Calculated properties

H-passivated Si(100)-2×1 (one H on every dimer atom) after an uptake of 1.7 HCl/nm², recoil ejection of H from the surface, single trajectory, H bonded to 1 surface Si atom and 0.56 Å lower than the highest atom, given 3.701 eV of kinetic energy along the outward normal, 1.18 nm² supercell, T = 0 K by r²SCAN molecular dynamics -> local moment μ_H (within atomic spheres, t = 2.14 fs) 0.00 μ_B, local moment μ_H (within atomic spheres, t = 4.95 fs) 0.00 μ_B, local moment μ_H (within atomic spheres, t = 9.2 fs) 0.32 μ_B, local moment μ_H (within atomic spheres, t = 15.3 fs) 0.36 μ_B